bixbyite indium sesquioxide, Ga_In–Ga_In complex, charge +1, spin 1/2, on the In site with 6 O at a mean 2.18 Å and the In site with 6 O at a mean 2.19 Å, about C1 symmetry, nucleus: In with 6 O at 2.12 to 2.31 Å, 2.31 Å from the atom with the most spin by DD-PBE0 on HSE06 geometries (remark: the isotropic part lacks core polarization) → isotropic hyperfine coupling constant a_iso for ¹¹⁵In -46.8 MHz, axial hyperfine parameter b for indium-115 (with A∥ = a + 2b) -2.18 MHz
zinc-blende InP (space group F-43m), In on P's site, charge +3, spin 1/2, about Cs symmetry, nucleus: In with 4 P at 2.54 to 2.57 Å, 6.52 Å from the atom with the most spin, mean of 2 alike by HSE06 (remark: this charge is never the stable one; the isotropic part lacks core polarization) → isotropic hyperfine coupling constant a_iso for ¹¹⁵In 15.4 MHz, axial hyperfine parameter b for indium-115 (with A∥ = a + 2b) 4.30 MHz
monoclinic indium gallium zinc oxide (space group P2/m), vanadium on the Ga site, Ga and Zn ordered in rows, charge 0, spin 1, about Cs symmetry, nucleus: In with 6 O at 2.16 to 2.23 Å, 3.64 Å from the atom with the most spin by PBEsol on HSE06 geometries (remark: the isotropic part lacks core polarization) → isotropic hyperfine coupling constant a_iso for ¹¹⁵In 45.5 MHz, axial hyperfine parameter b for indium-115 (with A∥ = a + 2b) 0.89 MHz